Computed values

MS1 gives As at the N position (As_N) in Ba3NF3 [#11] (1/4 substitution) (remark: doubtful: it includes the strain energy of another functional's geometry) a substitution energy of -0.56 eV.
r²SCAN predicts that Cd substituting for Ru in B2 RuAl [Pm-3m] (1 in 16) has a substitution energy of 0.97 eV.